crystal & space group & functional & remark & ΔE_f [eV/atom] \\
\hline
RuZrN2 & #166 & PBEsol & doubtful: it includes the strain energy of another functional's geometry & -0.95 \\